DFT results

compound & symmetry & functional & remark & B/G & longitudinal sound velocity [km/s] & shear sound velocity [km/s] & mean sound velocity v_m [km/s] & Debye temperature θ_D [K] & lower limit of lattice thermal conductivity [W m⁻¹ K⁻¹] \\
\hline
hexagonal NdAgPb & P63mc, hexagonal & r2SCAN & metallic, and in good metals electrons carry most of the heat & 1.78 & 3.49 & 1.98 & 2.20 & 220 & 0.47 \\
NaCuZrTe3 & Pnma & r2SCAN+rVV10 & - & 2.18 & 3.03 & 1.62 & 1.80 & 179 & 0.39 \\